TASK predicts that the F-decorated V_O near the interface of amorphous Al₂O₃ on SnO(001) (1.1 Å into the a-Al₂O₃ from interface 1) (remark: one site in one model; one charge is only metastable; includes a wider rearrangement of the stack; the same calculation in HSE06 missed its lab check) has a defect transition level (+1/0) above EV of SnO of 1.81 eV and a defect transition level (0/-1) above EV of SnO of -1.54 eV.
HISS gives a defect pair of Ge at the Ga position and a Ga vacancy defect in hexagonal gallium nitride (M_tot = 1 μ_B at q = -1, M_tot = 0 μ_B at q = -2) (remark: such values missed their lab check) a spectral width of the emission at T = 0 K (e⁻ capture, initial q = -1) of 0.46 eV and a 0 K emission peak width (FWHM) for capture of a VBM hole by the -2 charge state of 0.44 eV.
PBEsol ΔSCF on HSE06 geometries gives an O atom (bonded to 2 Si at 1.61 to 1.65 Å with an angle of 142°; 2.7 Å from the defect's centre; 1.0 Å into the amorphous SiO2 from the interface) at an O vacancy with added N (charge 0; spin moment 1 μB; 1.8 Å into the amorphous SiO2 from the interface) in a stack of amorphous SiO2 on amorphous InGaZnO4 (model 2) (remark: atoms' shifts narrowly missed their lab check; one small model of the interface; the mean of any spin-split line) an O 1s CLS vs. the same atom with the defect absent of -0.02 eV.
transition-state theory with Eckart tunneling on PBE0-D3(BJ)//ωB97X-D3(BJ) predicts that the gas-phase protolysis GeH4 + H2O2 → GeH3OOH + H2 (remark: the same calculation in ωB97M-V missed its lab check on rates) has a log10 k at 100 °C (high-pressure limit, k in cm³ molecule⁻¹ s⁻¹) of -35.5, a log10 k at 200 °C (high-pressure limit, k in cm³ molecule⁻¹ s⁻¹) of -30.7, a log10 k at 300 °C (high-pressure limit, k in cm³ molecule⁻¹ s⁻¹) of -27.5 and a log10 k at 400 °C (high-pressure limit, k in cm³ molecule⁻¹ s⁻¹) of -25.2.
DFT (r2SCAN) gives an O atom (bonded to 4 In; 3.36 Å from the defect) at interstitial H (charge -1; as H on metal; nearest metals Zn at 1.7 Å, In at 1.9 Å, Zn at 2.2 Å, In at 2.5 Å and Zn at 2.9 Å) in a-InZnO (In:Zn = 1:3) (remark: such values missed their lab check; a learned potential made the glass; usually not the lowest form at this charge) a nuclear quadrupole coupling constant C_Q of ¹⁷O of 2.06 MHz and a quadrupole asymmetry parameter η of 0.51.
r²SCAN on HSE06 geometries predicts that S at the O position in monoclinic zirconia (P2₁/c) (charge +3, spin 1/2, on the O site with 3 Zr at a mean 2.09 Å, about C1 symmetry, nucleus: Zr with 6 O at 2.03 to 2.30 Å and 1 S at 2.98 Å, 2.98 Å from the atom with the most spin) (remark: this charge is never the stable one; the isotropic part is numerically unsure by about 3 MHz; the isotropic part lacks core polarization; in a test radical the isotropic part was over 25% off the all-electron value) has an isotropic hyperfine parameter a for zirconium-91 of -1.48 MHz.
hybrid DFT (HSE06) gives an As3≡Ga• dangling bond near the HfO₂/GaAs(110) interface (1.0 Å into the GaAs from interface 1, the upper (110) face of GaAs against HfO2, total charge +1, reaction: Ga-H + H on an anion → bare Ga + H2) (remark: one path at one site in one model; not checked against measurements) an energy of the transition state relative to the final state of 0.34 eV.
B2GP-PLYP-D3(BJ)//ωB97X-D3(BJ) predicts that the gas-phase dissociative ionization e⁻ + LaCl2(NHtBu) → LaCl2⁺ + NHtBu + 2 e⁻ (remark: not checked against measurements) has a reaction threshold energy from thermochemistry at 0 K of 9.97 eV.